[HSE06+BSE] titanium dioxide (space group No. 12): E_b^exc of the direct-exciton ground state = 0.529 eV, lowest bright exciton energy = 3.707 eV, index of refraction n at a wavelength of 589 nm accounting for electron-hole attraction = 2.513 [experiment: TiO2 (phase not stated): refractive index 2.853 (single crystal, at 435.8 nm, 298 K); TiO2 (rutile, P42/mnm): exciton binding energy 4 meV (1.6 K, approximate, 1s exciton peak below main edge, wavelength-modulated optical absorption)]
[HSE06+BSE] yttrium niobate (space group No. 13), external pressure of 2.5 GPa: E_b^exc of the direct-exciton ground state = 1.075 eV, lowest bright exciton energy = 4.800 eV, index of refraction n at a wavelength of 589 nm accounting for electron-hole attraction = 2.245
[HSE06+BSE] fluorite calcium fluoride: E_b^exc of the direct-exciton ground state = 1.317 eV, lowest bright exciton energy = 8.325 eV, index of refraction n at a wavelength of 589 nm accounting for electron-hole attraction = 1.576 [experiment: exciton binding energy 1 eV (single crystal, from exciton peak to conduction band bottom, spectra accuracy about 0.6 eV, X-ray emission/quantum yield spectra), refractive index 1.42 (fluorite, polycrystal, at 2000 nm)]
[HSE06+BSE] HZO (space group No. 119), (001) biaxial strain, ε = -1.5%: E_b^exc of the direct-exciton ground state = 0.613 eV, lowest bright exciton energy = 5.495 eV, index of refraction n at a wavelength of 589 nm accounting for electron-hole attraction = 2.109
[HSE06+BSE] LiO (space group C2/m), at 6 GPa: E_b^exc of the direct-exciton ground state = 2.785 eV, lowest bright exciton energy = 4.511 eV
[HSE06+BSE] Li7TaO6 (space group No. 146), (0001) biaxial strain, ε = +2.4%: E_b^exc of the direct-exciton ground state = 1.876 eV, lowest bright exciton energy = 4.217 eV, index of refraction n at a wavelength of 589 nm accounting for electron-hole attraction = 2.002
[HSE06+BSE] ilmenite sodium niobate, (0001) biaxial strain, ε = +2%: E_b^exc of the direct-exciton ground state = 1.264 eV, lowest bright exciton energy = 4.383 eV, index of refraction n at a wavelength of 589 nm accounting for electron-hole attraction = 2.124
[HSE06+BSE] YScV2O8 (space group No. 82): E_b^exc of the direct-exciton ground state = 1.077 eV, lowest bright exciton energy = 3.468 eV, index of refraction n at a wavelength of 589 nm accounting for electron-hole attraction = 2.333
[HSE06+BSE] Ba2SrSO6 (space group Fm-3m): E_b^exc of the direct-exciton ground state = 0.964 eV, index of refraction n at a wavelength of 589 nm accounting for electron-hole attraction = 1.998
[HSE06+BSE] LiBiTi2O6 (space group No. 25): E_b^exc of the direct-exciton ground state = 0.844 eV, lowest bright exciton energy = 4.162 eV, index of refraction n at a wavelength of 589 nm accounting for electron-hole attraction = 2.344
[HSE06+BSE] Ca3Ga3Si2TaO14 (space group P321): E_b^exc of the direct-exciton ground state = 1.145 eV, lowest bright exciton energy = 4.822 eV, index of refraction n at a wavelength of 589 nm accounting for electron-hole attraction = 1.900
[HSE06+BSE] magnesium orthotitanate (space group No. 12): E_b^exc of the direct-exciton ground state = 1.025 eV, lowest bright exciton energy = 3.618 eV, index of refraction n at a wavelength of 589 nm accounting for electron-hole attraction = 2.119 [experiment: Mg2TiO4 (cubic, Fd-3m): refractive index 1.959 (at 589 nm)]